Computed values

cubic ZrRh3(111) deposited on tetragonal CoPt(101), coincidence cell 2 / r²SCAN+rVV10 / work of separation W_sep 4.66 J/m2 / minimum interfacial distance 2.61 angstrom / Φ(film) − Φ(substrate) -0.478 eV